formula & symmetry & system & theory & result \\
\hline
Fe7AlB6 & Pmma & element: Al & DFT (r2SCAN) & field gradient Vzz at Al -1.25 10²¹ V/m²; asymmetry η of the gradient at Al 0.37; quadrupole coupling of ²⁷Al 4.42 MHz; frequency of ²⁷Al's highest NQR line 1.29 MHz \\
tetragonal Ga$_{4}$Au$_{2}$PtBa & P4/mmm & - & DFT-PBEsol & volume 20.4 Å³/atom \\
rhombohedral AlNiCo$_{3}$Si$_{3}$ & R3 & (11-23) surface & RPBE & adsorption energy of C by RPBE 2.06 eV \\
monoclinic Al$_{3}$Be$_{2}$Cu$_{5}$ScY & C2 & - & DFT (r2SCAN) & shear modulus 74 GPa; Young's modulus 183 GPa \\